isolated slab with 6 metal-atom layers built from bulk P42/nmc Hf0.5Zr0.5O2 in the (110) orientation, indexed on a 3.6 × 3.6 × 5.2 Å cell, Hf and Zr in alternate planes, in-plane lattice relaxed, with areas as cut, bare; one-shot HSE06 on r2SCAN+rVV10 orbitals and geometries (remark: not checked against measurements; the k-mesh can miss a band edge); mean electron affinity χ of the two faces, referenced to the bulk conduction band minimum 2.95 eV
free-standing wz-GaN(10-10) (bulk space group P6_3mc, thickness of 6 cation layers), (2×1) surface cell of 33 Å², 1 H2O adsorbed per side; one-shot HSE06 on r2SCAN+rVV10 orbitals and geometries (remark: not checked against measurements; sensitive to the arrangement of H; the k-mesh can miss a band edge); mean electron affinity χ of the two faces, referenced to the bulk conduction band minimum 1.91 eV
freestanding 3-cation-layer (100) slab cleaved from bulk C2/m β-Ga2O3, indexing cell: 12.2 × 3.0 × 5.8 Å, adsorbates: none; r2SCAN+rVV10 (remark: not checked against measurements; the k-mesh can miss a band edge); bulk-based electron affinity of the surface with the higher vacuum level 6.43 eV; Eea relative to the bulk conduction-band edge (face with the lower vacuum energy) 4.38 eV
a free-standing (110) film of 8 cation layers cut from tetragonal (P42/nmc) HfO2, indexed on a 3.6 × 3.6 × 5.2 Å cell, with 2 × (O replaced by 2 F) on each face per 26 Å² cell; HSE06 on r2SCAN+rVV10 geometries (remark: not checked against measurements; it may have no barrier to the lower form; only metastable; the k-mesh can miss a band edge); bulk-based electron affinity of the surface with the higher vacuum level 2.73 eV; Eea relative to the bulk conduction-band edge (face with the lower vacuum energy) 2.70 eV